First-principles data

Compound & System & Theory & Remark & O 1s BE shift (initial state only) vs. mean O BE of the defect-free film [eV] & Initial-state oxygen 1s core-electron binding energy minus that of the same atom without the defect [eV] \\
\hline
amorphous phase of InGaZnO$_{4}$ (270 K/ps quench) & O atom (bonded to 3 Ga; 3.02 Å from the defect) at an O vacancy holding one H (charge +1; as H on metal; the missing O was bonded to 2 In and 1 Ga; nearest metals Ga at 1.5 Å, In at 2.2 Å, In at 2.7 Å, Ga at 3.5 Å and Ga at 3.6 Å) & DFT (r2SCAN) & not checked against measurements; a learned potential made the glass; without the cell's charged background, about 0.2 eV higher per unit of positive charge; with the core hole its sign may differ & 0.57 & -0.34 \\
am-Ga$_{2}$O$_{3}$ & O atom (bonded to 3 Ga; 3.68 Å from the defect) at interstitial H (charge +1; as a hydroxyl; nearest metals Ga at 2.4 Å, Ga at 2.5 Å, Ga at 3.0 Å, Ga at 3.3 Å and Ga at 3.4 Å) & DFT (r2SCAN) & not checked against measurements; a learned potential made the glass; without the cell's charged background, about 0.2 eV higher per unit of positive charge; with the core hole its sign may differ & 0.72 & 0.03 \\
amorphous InGaZnO_x (In/Ga/Zn molar ratio 5/1/6) & O atom (bonded to 4 In; 3.28 Å from the defect) at an O vacancy (charge 0; the missing O was bonded to 4 In; nearest metals In at 1.5 Å, In at 2.1 Å, In at 2.2 Å, In at 2.6 Å and Zn at 3.7 Å) & DFT (r2SCAN) & not checked against measurements; a learned potential made the glass; with the core hole its sign may differ & -0.05 & -0.12 \\
In-Ga-O in the amorphous phase (In:Ga at. ratio 1:1) & O atom (bonded to 2 In and 1 Ga; 3.66 Å from the defect) at interstitial H (charge +1; as a hydroxyl; nearest metals Ga at 2.5 Å, Ga at 2.6 Å, In at 2.7 Å, In at 3.0 Å and In at 3.0 Å) & DFT (r2SCAN) & not checked against measurements; a learned potential made the glass; without the cell's charged background, about 0.2 eV higher per unit of positive charge; with the core hole its sign may differ & -0.43 & 0.39 \\
amorphous InGaZnO_x (In/Ga/Zn molar ratio 5/1/3) & O atom (bonded to 2 In, 1 Ga and 1 Zn; 2.79 Å from the defect) at an O vacancy (charge +2; the missing O was bonded to 2 In and 1 Zn; nearest metals Zn at 2.0 Å, In at 2.4 Å, In at 2.5 Å, In at 3.4 Å and In at 3.5 Å) & DFT (r2SCAN) & not checked against measurements; a learned potential made the glass; without the cell's charged background, about 0.2 eV higher per unit of positive charge; with the core hole its sign may differ & 0.72 & 0.30 \\
In-Zn-O in the amorphous phase (In:Zn at. ratio 1:1) & O atom (bonded to 1 In and 3 Zn; 3.92 Å from the defect) at an O vacancy holding one H (charge -1; as H on metal; the missing O was bonded to 3 In and 1 Zn; nearest metals In at 1.7 Å, In at 2.3 Å, In at 2.5 Å, In at 2.5 Å and Zn at 3.5 Å) & DFT (r2SCAN) & not checked against measurements; a learned potential made the glass; it may ionize in a larger cell; metals trap two of the electrons, and in HSE06 such forms are almost never as stable as charge +1; without the cell's charged background, about 0.2 eV higher per unit of positive charge; with the core hole its sign may differ & -0.44 & -0.05 \\
amorphous InGaZnO_x (In/Ga/Zn molar ratio 3/1/2) & O atom (bonded to 4 In; 3.61 Å from the defect) at interstitial H (charge -1; as a hydroxyl; nearest metals In at 2.4 Å, In at 2.5 Å, Ga at 2.6 Å, Zn at 2.7 Å and Zn at 2.8 Å) & DFT (r2SCAN) & not checked against measurements; a learned potential made the glass; metals trap two of the electrons, and in HSE06 such forms are almost never as stable as charge +1; without the cell's charged background, about 0.2 eV higher per unit of positive charge; with the core hole its sign may differ & 0.26 & 0.00 \\
amorphous InGaZnO_x (In/Ga/Zn molar ratio 1/2/1) & O atom (bonded to 1 In and 2 Ga; to 1 In and 3 Ga without the defect; 3.58 Å from the defect) at interstitial H (charge -1; as a hydroxyl; nearest metals In at 2.6 Å, Ga at 2.6 Å, In at 2.6 Å, Ga at 2.9 Å and Ga at 3.3 Å) & DFT (r2SCAN) & not checked against measurements; a learned potential made the glass; metals trap two of the electrons, and in HSE06 such forms are almost never as stable as charge +1; includes a lasting rearrangement of the glass; without the cell's charged background, about 0.2 eV higher per unit of positive charge; with the core hole its sign may differ & -0.27 & -0.04 \\
In-Zn-O in the amorphous phase (In:Zn at. ratio 1:3) & O atom (bonded to 4 Zn; 3.95 Å from the defect) at an O vacancy (charge +2; the missing O was bonded to 1 In and 3 Zn; nearest metals Zn at 1.7 Å, In at 2.0 Å, Zn at 2.6 Å, Zn at 3.1 Å and Zn at 3.2 Å) & DFT (r2SCAN) & not checked against measurements; a learned potential made the glass; without the cell's charged background, about 0.2 eV higher per unit of positive charge; with the core hole its sign may differ & 0.30 & 0.17 \\
amorphous In-Ga-Zn oxide (In:Ga:Zn = 1:1:2) & O atom (bonded to 1 Ga and 3 Zn; 3.34 Å from the defect) at interstitial H (charge +1; as a hydroxyl; nearest metals Zn at 2.2 Å, Zn at 2.4 Å, Zn at 2.5 Å, Ga at 2.5 Å and In at 2.7 Å) & DFT (r2SCAN) & not checked against measurements; a learned potential made the glass; without the cell's charged background, about 0.2 eV higher per unit of positive charge; with the core hole its sign may differ & 0.56 & 0.65 \\
amorphous InGaZnO_x (In/Ga/Zn molar ratio 2/2/1) & O atom (bonded to 2 Ga and 1 Zn; to 2 Ga and 2 Zn without the defect; 1.62 Å from the defect) at interstitial H (charge -1; as a hydroxyl; nearest metals Zn at 2.3 Å, Zn at 2.4 Å, Ga at 2.7 Å, Zn at 2.7 Å and Ga at 2.7 Å) & DFT (r2SCAN) & not checked against measurements; a learned potential made the glass; the structure isn't a minimum in HSE06; metals trap two of the electrons, and in HSE06 such forms are almost never as stable as charge +1; without the cell's charged background, about 0.2 eV higher per unit of positive charge; with the core hole its sign may differ & -0.34 & 0.12 \\
amorphous In-Ga-Zn oxide (In:Ga:Zn = 1:3:2) & O atom (bonded to 1 In and 2 Ga; 3.82 Å from the defect) at interstitial H (charge +1; as a hydroxyl; nearest metals Ga at 2.4 Å, Ga at 2.5 Å, Ga at 2.5 Å, Ga at 2.7 Å and In at 3.2 Å) & DFT (r2SCAN) & not checked against measurements; a learned potential made the glass; without the cell's charged background, about 0.2 eV higher per unit of positive charge; with the core hole its sign may differ & 0.13 & 0.16 \\